Q: What does r2SCAN+rVV10 give for a NaY<sub>2</sub>Rh<sub>2</sub>O<sub>7</sub>(100) slab in Cmc2<sub>1</sub>?
A: The surface energy is 1.41 J/m2.

Task: estimate the r²SCAN result for the (21-30) surface of Hf9W4S in P63/mmc.
Answer: surface energy 1.97 J/m2

Task: estimate the r2SCAN+rVV10 result for an ordered Na<sub>0.5</sub>Li<sub>1.5</sub>CdIn<sub>2</sub>S<sub>5</sub>(100) slab in P2<sub>1</sub>.
Answer: surface energy 0.53 J/m2

Task: estimate the r²SCAN result for the (11-2) surface of BaLaW2ON5 in Cm.
Answer: surface energy 1.19 J/m2

Q: What does r²SCAN give for the (11-21) surface of LaRu3B2 in P6/mmm?
A: The surface energy is 1.91 J/m2.

Task: estimate the r²SCAN result for the (011) surface of YPt3Cu6Au3 in Imm2.
Answer: surface energy 1.36 J/m2

Task: estimate the r²SCAN result for a La<sub>3</sub>InN<sub>2</sub>(11-23) slab in P6<sub>3</sub>/mmc.
Answer: surface energy 0.75 J/m2

Q: What does r²SCAN give for the (110) surface of Ba3In2O6 in I4/mmm?
A: The surface energy is 0.93 J/m2.

Q: What does r²SCAN give for a Ti<sub>2</sub>Pd<sub>5</sub>(310) slab in C2/c?
A: The surface energy is 1.84 J/m2.

Q: What does r²SCAN give for a MgTi<sub>4</sub>C<sub>2</sub>N<sub>3</sub>(0001) slab in P3m1?
A: The surface energy is 1.87 J/m2.

Q: What does r²SCAN give for a K<sub>4</sub>Sc<sub>14</sub>S<sub>21</sub>(13-5) slab in C2/m?
A: The surface energy is 0.49 J/m2.

Task: estimate the r²SCAN result for a MgRh<sub>2</sub>Ga(110) slab in Fm-3m.
Answer: surface energy 1.82 J/m2

Task: estimate the r²SCAN result for the (21-30) surface of hexagonal ZrO in P-62m.
Answer: surface energy 2.05 J/m2

Task: estimate the r²SCAN result for a RhBi<sub>4</sub>(100) slab in Im-3m (remark: perhaps lowered by a distortion).
Answer: surface energy 0.10 J/m2

Q: What does r²SCAN give for a Hf<sub>4</sub>Ru<sub>7</sub>As<sub>6</sub>(111) slab in Im-3m?
A: The surface energy is 1.59 J/m2.

Task: estimate the r²SCAN result for the (013) surface of Nb4WSb4O19 in Cc.
Answer: surface energy 0.76 J/m2

Q: What does r2SCAN+U give for a Na<sub>2</sub>FeAlO<sub>4</sub>(10-1) slab in Pc?
A: The surface energy is 1.26 J/m2.

Q: What does r²SCAN give for a LuCuSe<sub>2</sub>(101) slab in Pnma?
A: The surface energy is 0.43 J/m2.

Q: What does r²SCAN give for a ScNi<sub>4</sub>In(211) slab in F-43m (spin polarization neglected)?
A: The surface energy is 1.95 J/m2.

Task: estimate the r2SCAN+rVV10 result for a ReN<sub>2</sub>H(10-10) slab in P6<sub>3</sub>mc.
Answer: surface energy 2.63 J/m2

Task: estimate the r2SCAN+rVV10 result for a Ge(SeO<sub>3</sub>)<sub>2</sub>(201) slab in Pa-3.
Answer: surface energy 1.02 J/m2

Q: What does r²SCAN give for a Pb<sub>2</sub>HfO<sub>6</sub>(311) slab in P2/c?
A: The surface energy is 1.08 J/m2.

Task: estimate the r²SCAN result for a CaCu<sub>3</sub>(01-12) slab in R-3m.
Answer: surface energy 1.02 J/m2

Q: What does r²SCAN give for the (01-1) surface of K<sub>2</sub>(NO<sub>2</sub>)(NO<sub>3</sub>) in P1 (remark: may be polar)?
A: The surface energy is 0.17 J/m2.